- (11-20) KZnSb surface (P-6m2), film thickness 9.0 Å: HSEsol theoretical smallest direct gap 1.378 eV
- W3RhB3 (Cmcm), substitutional C on the B site (next to 2 B), on 1 of 18 sublattice sites: PET-OMAD-S (machine-learned potential) substitution energy 2.32 eV
- W3MoS7Se (Pm), neutral W interstitial, 24-atom cell: r2SCAN+rVV10 (remark: doubtful: the moment doesn't fit the electron count, so bands are partly filled on this k-mesh) theoretical gap between filled and empty levels 0.000 eV
- Pd2AuAg2In2 (C2/m), (110) surface, 11.3 Å film: PBEsol density of states within about 0.2 eV of the Fermi level 0.369 states/eV per atom